First-principles data

We ran HSE06 on Al2SeO6 (space group P4_2/mnm) and found that its computed E_g is 3.77 eV.
We ran HSE06 on ordered CaTe0.75S0.25 (space group P-4m2) and found that its computed E_g is 3.50 eV.
When ZrMo2O8 (space group C2/c) is calculated with HSE06, the computed E_g is 4.35 eV.
When L12 ZrIr3 (space group Pm-3m) is calculated with r2SCAN, the computed E_g is 0.00 eV.
When CsSnSe3 (space group P-1) is calculated with HSE06, the computed E_g is 1.89 eV.
We ran HSE06 on NaAlO2 (space group Pna21) and found that its computed E_g is 5.70 eV.
When TaON (P21/c) is measured, the band gap is 2.5 eV (approximate value). When baddeleyite-type TaON is calculated with HSE06, the computed E_g is 3.09 eV.
Experiment gives Cr2AlC (P63/mmc) a band gap of 0 eV (MAX phase, a metal, no gap). When Cr2AlC MAX phase (space group P63/mmc) is calculated with r2SCAN, the computed E_g is 0.00 eV.